Calculated properties

With PBEsol+DMFT, we obtain for intermetallic Ru4Ag2Cu5Ni (Cm) a largest lasting moment of a d shell in the paramagnet of 0.466 μB, a largest instantaneous moment of a d shell of 1.590 μB and a mass enhancement of the quasiparticles of 1.443.
Calculations on ScPd2Ga (Fm-3m) with WC yield a density of states within about 0.4 eV of the Fermi level of 0.514 states/eV per atom.
With PBEsol, we obtain for the point defect Va_Co^0 (site 2 of 2) in intermetallic NbWCo6 (P-6m2) (24-atom cell) a density of states within about 0.4 eV of the Fermi level of 0.971 states/eV per atom, a spin polarisation near the Fermi level of -2.04 % and a largest spin moment on one atom of 0.104 μB.
With PBEsol, we obtain for the (110) surface of Sr2PtH6 (Cmce) (7.7 Å film) a calculated band gap of 1.9 eV.